DFT results

ordered BiSbSe$_{0.5}$Te$_{2.5}$ [Cm] by PET-MAD-S 1.6+D3(BJ) (machine-learned potential) -> lowest optical phonon frequency at Γ (imaginary shown as negative) 36.55 1/cm
Li4Zr2SiGeO10 [P-4m2] by MACE-MPA-0 (machine-learned potential) -> lowest optical phonon frequency at Γ (imaginary shown as negative) -176.6 1/cm
ordered CuGa$_{0.5}$Al$_{0.5}$O$_{2}$ [P$\bar{3}$m1] by GGA-PBE -> lowest optical phonon frequency at Γ (imaginary shown as negative) 60.99 1/cm, mean high-frequency relative permittivity 5.643
CoNi$_{4}$Si$_{10}$ [R$\bar{3}$m] by GFN1-xTB (tight binding) -> lowest optical phonon frequency at Γ (imaginary shown as negative) -29.45 1/cm